Computed values

Q: What does DFT (PBE) give for a sheet of Mo$_{2}$SSe$_{3}$ (uniaxially strained by +3.2% along a shortest lattice vector)?
A: The E$_{strained}$ − E$_{unstrained}$ is 9.612 meV atom⁻¹ and the uniaxial stress as force per unit width (positive for tension) is 3.003 N/m.

Q: What does DFT (r2SCAN) give for RuTi in Pm$\bar{3}$m, cubic (in the RuZr lattice) (remark: without LO-TO splitting)?
A: The maximum zone-center phonon frequency (no LO-TO splitting) is 129 cm^-1.

Task: estimate the DFT (PBEsol) result for K$_{6}$CSe in P$\bar{6}$m2, hexagonal.
Answer: formation energy from the elements 0.3 eV/atom

Q: What does DFT (PBE) give for Mg$_{3}$Zn$_{2}$O$_{5}$ in R$\bar{3}$m, rhombohedral (-1.5% equibiaxial strain in (0001))?
A: The electron effective mass m* is 0.32 m_e.

Task: estimate the HSE06@PBE result for PbSiN$_{2}$ in P3m1, trigonal (-0.5% equibiaxial strain in (0001)).
Answer: computed VBM–CBM gap 1.4 eV

Task: estimate the DFT (PBEsol) result for In$_{6}$P$_{3}$As$_{2}$Sb in P$\bar{4}$m2, tetragonal (pressurized to 2 GPa) (remark: doubtful: the gap is so narrow that the bands may be crossed or inverted).
Answer: computed E$_{g}$ (direct) 0.020 eV

Task: estimate the MACE-MPA-0 (machine-learned potential) result for BaSrNb2O6 in P4/mmm.
Answer: frequency of the lowest Γ-point optical mode (negative values denote imaginary frequencies) 46.92 cm^-1

Task: estimate the revTPSS result for NbW$_{2}$ in I4/mmm, tetragonal.
Answer: formation energy from the elements 0.0 eV/atom

Q: What does DFT (PBE) give for zinc-blende InP in F-43m (+1.2% shear strain between [110] and [001])?
A: The ⟨d$_{NN}$⟩ is 2.575 Å, the shortest P–neighbor distance in the first coordination shell is 2.575 Å and the maximum first-shell P–neighbour separation r$_{max}$ is 2.586 Å.

Q: What does HSE06@PBE give for Pb$_{2}$BiTaO$_{6}$ in Amm2, orthorhombic (+1% biaxial (001) strain at constant perpendicular cell length) (remark: doubtful: the step to a band edge, which was taken from another method's bands, may not hold here)?
A: The computed E$_{g}$ (direct) is 2.929 eV.

Q: What does DFT (PBE) give for Ca2TiRuO6 in Pmm2?
A: The D(E) averaged from about 0.2 eV below to about 0.2 eV above E$_{F}$ is 0.327 states/eV per atom.

Task: estimate the optB88-vdW result for AuC6 in P6/mmm (at 12 GPa).
Answer: D(E) averaged from about 0.2 eV below to about 0.2 eV above E$_{F}$ 0.130 states/eV per atom

Q: What does DFT (PBEsol) give for Cd$_{2}$HgZnS$_{4}$ in P3m1, trigonal (-1% strain applied along the [11$\bar{2}$0] axis)?
A: The E$_{strained}$ − E$_{unstrained}$ is 0.452 meV atom⁻¹ and the uniaxial stress (tension positive) is -0.524 GPa.

Q: What does HSE06@PBE give for InGa$_{3}$Te$_{4}$ in P3m1, trigonal (+0.5% strain applied along the [1$\bar{1}$00] axis)?
A: The computed E$_{g}$ (direct) is 0.748 eV.

Experimentally, unstrained Ag2In2GeS6 (monoclinic, Cc) has a band gap of 1.96 eV.
Task: estimate the r²SCAN+rVV10 result for Ag2In2GeS6 in Cc (+3.38% shear strain between [010] and [001]).
Answer: computed VBM–CBM gap 1.2 eV

Task: estimate the DFT (PBEsol) result for ZrPtSi in Pnma (+1.5% biaxial strain in the (001) plane).
Answer: computed VBM–CBM gap 0.0 eV